Formula; Case; Functional; Remark; Length of the new Si-Cl bond in the product [Å]; Length of the new Si-H bond in the product [Å]
(2×1)-reconstructed Si(100) carrying one H on every dimer atom; "etch step (*Ge)(*Si)(*SiH)SiH + HCl(g) → (*Ge)(*SiH)SiHCl + *SiH (HCl breaking the Si-Si back bond; Ge in place of one of the site's Si neighbours), surface unit cell of 1.18 nm²"; r2SCAN+rVV10; other bonds change too; 2.08; 1.48